First-principles data

With r²SCAN+rVV10, we obtain for a vacant S site near the amorphous HfO2/monolayer WS2 interface (1.5 Å inside the 1L-WS2 from interface 1, site with 3 bonds to W) (remark: one site in one model; one charge is only metastable; the same calculation in HSE06 missed its lab check) a thermodynamic charge transition level ε(-1/-2) relative to the valence band maximum of monolayer WS2 of 1.92 eV.